crystal & system & functional & C-O bond length within the adsorbate [Å] & Al-N bond length within the adsorbate [Å] & longest C-N bond length within the adsorbate [Å] & Al-H bond length within the adsorbate [Å] \\
\hline
AlH(dmap) adsorbed on Al/Cu-terminated η2-CuAl(001) (axes b < c < a) & dmap: 1-dimethylamino-2-propoxide & rev-vdW-DF2 & 1.43 & 2.10 & 1.49 & 1.81 \\